Computed values

- CePdAl (P-62m): r²SCAN ⟨q_Bader⟩(Ce) 1.35 e, ⟨q_Bader⟩(Pd) -1.94 e, ⟨q_Bader⟩(Al) 0.60 e
- CaPd4Sn6 (I-42m): r²SCAN absolute value of the nuclear quadrupole coupling constant of palladium 27.9 MHz, highest Pd NQR frequency 8.08 MHz
- Y3BiO7 (Cmcm): r2SCAN shifted to the HSE06 gap n (E ∥ a, λ = 589 nm) 2.14, refractive index at 589 nm for light polarized along b 2.12, refractive index along the c axis at 589 nm 2.07
- CoSb(PO4)2 (P-1): r2SCAN+U Co spin moment magnitude (with SOC) 2.55 μ_B
- Sr3ZnGe2O8 (P-3m1): r²SCAN Vzz(Zn) -1.58 ×10²¹ V/m², Zn-site field-gradient asymmetry parameter 0.00, absolute value of the nuclear quadrupole coupling constant of zinc 4.65 MHz, highest Zn NQR frequency 1.40 MHz, Vzz(Ge) -7.71 ×10²¹ V/m², Ge-site field-gradient asymmetry parameter 0.00
- YPd2Au5 (Pbam): r²SCAN unscreened intraband plasma energy 4.15 eV, unscreened plasma energy (minimum over polarisation directions) 3.51 eV, negative of the ratio of the real to the imaginary part of the permittivity at 633 nm 0.27, solar energy absorption of an opaque layer 39 %, luminous transmittance of a 10 nm thick film 28 %, spectral width of the indefinite-permittivity range 0.00 eV
- CaIrF6 (C2/m): r2SCAN+rVV10 ⟨q_Bader⟩(Ca) 1.73 e, ⟨q_Bader⟩(Ir) 2.18 e, ⟨q_Bader⟩(F) -0.65 e
- Rb3Pa2UN6 (C2/m): r²SCAN computed minimum direct band gap 1.19 eV, computed Eg^SOC 0.91 eV